Simulation summary

Within PBE, lead zirconium tin oxide (Pb3ZrSn2O9) [P4mm] (fixed Pb3ZrTi2O9 cell) is found to have a computed minimum direct band gap of 2.810 eV.

Cs3FBr2 [P-6m2] was studied in HSE03, where its computed minimum direct band gap equals 5.145 eV.